1. O1-CoO₂: rev-vdW-DF2 (remark: has imaginary modes; open d shells are described poorly without a U) ΔE(R3̄m − this structure) 0.013 eV/atom, ΔE(Cmce − this structure) 0.004 eV/atom